Computed values

| formula | symmetry | system | theory | remark | result |
|---|---|---|---|---|---|
| Au4Cu3In | C2/m | neutral Cu-on-In antisite (CuIn), pure-element reservoirs, 32-atom supercell | BEEF-vdW | doubtful: it includes the strain energy of another functional's geometry | formation energy -0.13 eV |
| InGa5TeSe5 | Cm | sheet, 2 layers | r2SCAN+D3(BJ) | doubtful | ionization energy 5.53 eV |
| ordered Mg0.4Cd0.6S0.6Te0.4 | Cm | neutral H at an interstitial site (H_i), pure-element reservoirs, 30-atom supercell | DFT-HSE06 | doubtful: it includes the strain energy of another functional's geometry | formation energy 1.43 eV |
| Nb2Au(100) surface | P4/nmm | film thickness 8.4 Å | DFT (LDA) | - | electronic density of states near the Fermi level (within about 0.2 eV) 0.788 states/eV per atom |